We ran r2SCAN with spin–orbit coupling on negative charge carriers (e⁻) in BiO₂ [C2/c] and found that its Seebeck coefficient at 600 K (doping 1e+18 per cm³) is -624 μV/K, its Seebeck coefficient at 600 K (doping 1e+19 per cm³) is -426 μV/K, its Seebeck coefficient at 600 K (doping 1e+20 per cm³) is -234 μV/K and its Seebeck coefficient at 600 K (doping 1e+21 per cm³) is -74 μV/K. We ran HSE06 with spin–orbit coupling on holes in SnP2S6 [R3] and found that its Seebeck coefficient at 600 K (doping 1e+18 per cm³) is 741 μV/K, its Seebeck coefficient at 600 K (doping 1e+19 per cm³) is 543 μV/K, its Seebeck coefficient at 600 K (doping 1e+20 per cm³) is 346 μV/K and its Seebeck coefficient at 600 K (doping 1e+21 per cm³) is 166 μV/K. We ran r2SCAN with spin–orbit coupling on holes in Zn2TaN3 [Cmc21] and found that its Seebeck coefficient at 600 K (doping 1e+18 per cm³) is 714 μV/K, its Seebeck coefficient at 600 K (doping 1e+19 per cm³) is 516 μV/K, its Seebeck coefficient at 600 K (doping 1e+20 per cm³) is 320 μV/K and its Seebeck coefficient at 600 K (doping 1e+21 per cm³) is 139 μV/K. We ran HSE06 with spin–orbit coupling on hole carriers in NaScS₂ [R3̄m] and found that its Seebeck coefficient at 600 K (doping 1e+18 per cm³) is 637 μV/K, its Seebeck coefficient at 600 K (doping 1e+19 per cm³) is 440 μV/K, its Seebeck coefficient at 600 K (doping 1e+20 per cm³) is 252 μV/K and its Seebeck coefficient at 600 K (doping 1e+21 per cm³) is 92 μV/K. When holes in orthorhombic PdS2 [Pbca] is calculated with r2SCAN with spin–orbit coupling (remark: The undoped crystal's own electrons and holes change the coefficient by 10 μV/K or more up to 10¹⁹ per cm³ at 300 K, up to 10²⁰ at 600 K and up to 10²⁰ at 900 K, and the second set's often at heavier doping and lower temperature too. Those values, of which some even have their sign reversed, hang on the gap, and on giving electrons and holes the same relaxation time. r2SCAN usually makes a gap too narrow. HSE06 gives these bands a gap of 0.86 eV), the Seebeck coefficient at 600 K (doping 1e+18 per cm³) is -31 μV/K, the Seebeck coefficient at 600 K (doping 1e+19 per cm³) is -12 μV/K, the Seebeck coefficient at 600 K (doping 1e+20 per cm³) is 112 μV/K and the Seebeck coefficient at 600 K (doping 1e+21 per cm³) is 53 μV/K. When hole carriers in ordered GaSb₀.₇₅As₀.₂₅ [P4̄3m] is calculated with r2SCAN with spin–orbit coupling (remark: The undoped crystal's own electrons and holes change the coefficient by 10 μV/K or more up to 10¹⁹ per cm³ at 300 K, up to 10¹⁹ at 600 K and up to 10²⁰ at 900 K, and the second set's often at heavier doping and lower temperature too. Those values, of which some even have their sign reversed, hang on the overlap, and on giving electrons and holes the same relaxation time. r2SCAN can close a real gap. HSE06 gives these bands a gap of 0.27 eV), the Seebeck coefficient at 600 K (doping 1e+18 per cm³) is -1 μV/K, the Seebeck coefficient at 600 K (doping 1e+19 per cm³) is 55 μV/K, the Seebeck coefficient at 600 K (doping 1e+20 per cm³) is 126 μV/K and the Seebeck coefficient at 600 K (doping 1e+21 per cm³) is 52 μV/K. When holes in BaAl2(P2O7)2 [P-1] is calculated with HSE06 with spin–orbit coupling, the Seebeck coefficient at 600 K (doping 1e+18 per cm³) is 781 μV/K, the Seebeck coefficient at 600 K (doping 1e+19 per cm³) is 582 μV/K, the Seebeck coefficient at 600 K (doping 1e+20 per cm³) is 384 μV/K and the Seebeck coefficient at 600 K (doping 1e+21 per cm³) is 186 μV/K. When negative charge carriers (e⁻) in ZrGeTe₃Se [Cmc2₁] is calculated with r2SCAN with spin–orbit coupling (remark: The undoped crystal's own electrons and holes change the coefficient by 10 μV/K or more up to 10¹⁸ per cm³ at 600 K and up to 10¹⁹ at 900 K, and the second set's often at heavier doping and lower temperature too. Those values hang on the gap, and on giving electrons and holes the same relaxation time. r2SCAN usually makes a gap too narrow. HSE06 gives these bands a gap of 0.84 eV), the Seebeck coefficient at 600 K (doping 1e+18 per cm³) is -515 μV/K, the Seebeck coefficient at 600 K (doping 1e+19 per cm³) is -406 μV/K, the Seebeck coefficient at 600 K (doping 1e+20 per cm³) is -218 μV/K and the Seebeck coefficient at 600 K (doping 1e+21 per cm³) is -64 μV/K. We ran r2SCAN with spin–orbit coupling on electrons in SrP2O6 [P21/c] and found that its Seebeck coefficient at 600 K (doping 1e+18 per cm³) is -498 μV/K, its Seebeck coefficient at 600 K (doping 1e+19 per cm³) is -303 μV/K and its Seebeck coefficient at 600 K (doping 1e+20 per cm³) is -129 μV/K. We ran HSE06 with spin–orbit coupling on electrons in BaAgInSe3 [P21/m] and found that its Seebeck coefficient at 600 K (doping 1e+18 per cm³) is -373 μV/K, its Seebeck coefficient at 600 K (doping 1e+19 per cm³) is -190 μV/K and its Seebeck coefficient at 600 K (doping 1e+20 per cm³) is -90 μV/K. We ran HSE06 with spin–orbit coupling on hole carriers in ZnBe₂S₃ [Fdd2] and found that its Seebeck coefficient at 600 K (doping 1e+18 per cm³) is 670 μV/K, its Seebeck coefficient at 600 K (doping 1e+19 per cm³) is 473 μV/K, its Seebeck coefficient at 600 K (doping 1e+20 per cm³) is 281 μV/K and its Seebeck coefficient at 600 K (doping 1e+21 per cm³) is 117 μV/K. We ran HSE06 with spin–orbit coupling on hole carriers in Li₂Nb₄O₁₁ [C2/c] and found that its Seebeck coefficient at 600 K (doping 1e+18 per cm³) is 760 μV/K, its Seebeck coefficient at 600 K (doping 1e+19 per cm³) is 562 μV/K, its Seebeck coefficient at 600 K (doping 1e+20 per cm³) is 367 μV/K and its Seebeck coefficient at 600 K (doping 1e+21 per cm³) is 187 μV/K.